DFT results

Crystal; Space group; Case; Method; ε⊥ (normal to the (0001) plane) [%]
TiSi4C5; R3m; (0001) in-plane biaxial strain of +1%; DFT-PBEsol; -0.338